## Mg2ZnO3 (magnesium zinc oxide) (space group P-3m1), ε_biax = -2% in the (0001) plane
rigid-ion Morse (force field) results
E_strained − E_unstrained: 8.908 meV/atom
mean in-plane stress (negative in compression): -7.876 GPa

## rhombohedral LAO (space group R-3c), +2.25% uniaxial strain parallel to [11-20]
r2SCAN results
E_strained − E_unstrained: 4.930 meV/atom
uniaxial stress σ (positive in tension): 6.721 GPa

## Cd2HgZnS4 (space group P3m1), -1% uniaxial strain along [11-20]
PBE results
E_strained − E_unstrained: 0.398 meV/atom
uniaxial stress σ (positive in tension): -0.514 GPa

## Sc2GaN3 (scandium gallium nitride) (space group P-3m1), ε_biax = +1% in the (0001) plane
PBE results
E_strained − E_unstrained: 3.007 meV/atom
mean in-plane stress (negative in compression): 4.596 GPa

## TaNbN2 (space group P-6m2), -1% uniaxial strain along [0001]
PBE results
E_strained − E_unstrained: 2.748 meV/atom
uniaxial stress σ (positive in tension): -7.615 GPa

## hafnium tetrachloride (space group P2/c), under +2.25% shear between [010] and [001]
PBE+D3(BJ) results
E_strained − E_unstrained: 0.432 meV/atom
shear stress component: 0.258 GPa

## ZrTiO4 (space group Cmmm), -0.8% biaxial strain in the (100) plane
SevenNet-0+D3(BJ) (machine-learned potential) results
E_strained − E_unstrained: 2.222 meV/atom
mean in-plane stress (negative in compression): -3.826 GPa

## In2BAlN4 (space group I-4), ε_biax = +1% in the (001) plane
PBE+D4 results
E_strained − E_unstrained: 1.636 meV/atom
mean in-plane stress (negative in compression): 2.311 GPa

## monoclinic barium bismuthate (space group C2/m), ε_biax = -1.2% in the (010) plane
r2SCAN results
E_strained − E_unstrained: 3.713 meV/atom
mean in-plane stress (negative in compression): -2.806 GPa

## Ta2Nb4C3 (tantalum niobium carbide) (space group P-3m1), +1.5% strain along [1-100], no Poisson relaxation
rev-vdW-DF2 results
E_strained − E_unstrained: 4.272 meV/atom
uniaxial stress σ (positive in tension): 6.176 GPa

## rock-salt sodium hydride, (001) biaxial strain, ε∥ = +1%, ε⊥ = 0
SevenNet-0 (machine-learned potential) results
E_strained − E_unstrained: 0.497 meV/atom
mean in-plane stress (negative in compression): 0.551 GPa

## BiSbSe3, ultrathin sheet, under an in-plane biaxial strain of +2.4%
r2SCAN results
E_strained − E_unstrained: 8.986 meV/atom
mean normal membrane stress (tension positive): 2.041 N/m

## Mo2S3Se (space group P3m1), +1.2% uniaxial strain parallel to [11-20]
PET-MAD-S 1.6+D3(BJ) (machine-learned potential) results
E_strained − E_unstrained: 1.516 meV/atom
uniaxial stress σ (positive in tension): 2.235 GPa

## t-hafnia, ε_biax = -3.6% in the (100) plane
PBEsol results
E_strained − E_unstrained: 32.27 meV/atom
mean in-plane stress (negative in compression): -13.89 GPa

## B2 YZn (space group Pm-3m), +2% biaxial strain in the (111) plane
PET-MAD-S 1.6 (machine-learned potential) results
E_strained − E_unstrained: 7.376 meV/atom
mean in-plane stress (negative in compression): 2.525 GPa

## wurtzite boron nitride, +3% strain along [11-20], no Poisson relaxation
PET-OMAD-S (machine-learned potential) results
E_strained − E_unstrained: 13.74 meV/atom
uniaxial stress σ (positive in tension): 24.05 GPa

## Mg3Se2Te (space group P3m1), (0001) biaxial strain, ε∥ = +1.5%, ε⊥ = 0
WC results
E_strained − E_unstrained: 4.023 meV/atom
mean in-plane stress (negative in compression): 1.446 GPa

## Sc2ZnO4 spinel, ε_biax = -1% in the (001) plane
PET-OMAD-S (machine-learned potential) results
E_strained − E_unstrained: 1.744 meV/atom
mean in-plane stress (negative in compression): -2.385 GPa

## Ti3C2Si (space group P63/mmc), +2.4% biaxial strain in the (0001) plane, other dimensions held
MACE-MPA-0 (machine-learned potential) results
E_strained − E_unstrained: 20.64 meV/atom
mean in-plane stress (negative in compression): 10.65 GPa

## Y3Sc4GaN8 (yttrium scandium gallium nitride) (space group Pmmm), +2% strain along [100], no Poisson relaxation
PET-MAD-S 1.6 (machine-learned potential) results
E_strained − E_unstrained: 5.203 meV/atom
uniaxial stress σ (positive in tension): 6.570 GPa

## SnPbSSe (space group Pmm2), under +4.5% shear between [010] and [100]
PBE results
E_strained − E_unstrained: 2.875 meV/atom
shear stress component: 0.726 GPa

## Sc2InGaO6 (scandium indium gallium oxide) (space group P-3m1), +1.5% strain along [0001], no Poisson relaxation
PBE results
E_strained − E_unstrained: 1.913 meV/atom
uniaxial stress σ (positive in tension): 3.562 GPa

## Fe3Ni2 intermetallic (space group C2/m), -1.5% uniaxial strain parallel to [001]
PET-OMat-S (machine-learned potential) results
E_strained − E_unstrained: 2.476 meV/atom
uniaxial stress σ (positive in tension): -4.822 GPa

## aluminium arsenate (space group I-4), ε_biax = +1.6% in the (001) plane
PBE results
E_strained − E_unstrained: 0.875 meV/atom
mean in-plane stress (negative in compression): 0.521 GPa